DFT results

Calculations on a sheet of Sn3S4Se2 (+0.5% biaxial strain in its plane) with DFT (PBE) (remark: doubtful) yield an electron effective mass of 0.35 electron masses.
With DFT-LDA, we obtain for MnFe2 [P-3m1] (+1.5% biaxial strain in the (0001) plane, other dimensions held) a density of states within about 0.2 eV of the Fermi level of 1.448 states/eV per atom, a mean Fermi velocity of 2.501 10⁵ m/s, a spin polarisation near the Fermi level of 47.00 % and a largest spin moment on one atom of 2.021 μB.
With mBJ, we obtain for MgZn3S3Se [R3m] a hole mass (harmonic mean over directions) of 0.561 m_e.
Calculations on Ge2Si [C2/m] (-0.5% biaxial strain in the (001) plane) with GW (G₀W₀@PBEsol) yield a computed band gap of 0.9 eV.
Calculations on CoAl₂O₄ spinel (biaxially strained by +2.4% in the (001) plane) with rigid-ion Morse (force field) yield a lowest optical phonon at the zone centre (negative if imaginary) of 180.7 cm⁻¹.
With DFT (PBEsol), we obtain for GeSi₅C₆ [P3m1, No. 156] a lattice constant a of 3.102 Å, a lattice constant c of 15.24 Å, a density of 3.728 g/cm³, a mean distance to the nearest neighbour of 1.892 Å, a shortest distance from C to its first shell of neighbours of 1.883 Å and a longest distance from C to its first shell of neighbours of 1.983 Å.
Calculations on PbHfSb2S2 [P4mm] with DFT (PBE) yield a formation energy of -0.5 eV per atom.
Calculations on cobalt nickel silicide (Co₂NiSi₆) [Immm, No. 71] with RPBE yield a density of states within about 0.2 eV of the Fermi level of 0.207 states/eV per atom.